C6H6BrCdNO3 (No. 2) by r2SCAN+rVV10 -> Bader partial charge averaged over N sites -1.34 e, Bader partial charge averaged over H sites 0.28 e, Bader partial charge averaged over Cd sites 1.25 e, Bader partial charge averaged over C sites 0.46 e, Bader partial charge averaged over O sites -1.24 e, Bader partial charge averaged over Br sites -0.60 e
BaSrPdSi3 (barium strontium palladium silicide) (No. 69) by r²SCAN -> Bader partial charge averaged over Ba sites 1.25 e, Bader partial charge averaged over Sr sites 1.39 e, Bader partial charge averaged over Pd sites -0.95 e, Bader partial charge averaged over Si sites -0.56 e